First-principles data

| crystal | space group | system | functional | result |
|---|---|---|---|---|
| Ru | P6_3/mmc | decohesion at a (0001) layer of osmium atoms substituting for ruthenium, 3.95 Os per nm² or 1 per 4 primitive cells of the plane, neutral cell, cut between atomic planes 2.13 Å apart, with Os in the crystal before cleaving | r2SCAN | partial charge on osmium from Bader analysis -0.09 e; minimum Os-Ru distance 2.636 Å |
| RhSi | Pnma | Os on Si's site | r2SCAN | partial charge on osmium from Bader analysis -0.39 e; Os magnetic moment 0 Bohr magnetons; V_rel 5.0 Å3; minimum Os-Si distance 2.44 Å; minimum Os-Rh distance 2.50 Å |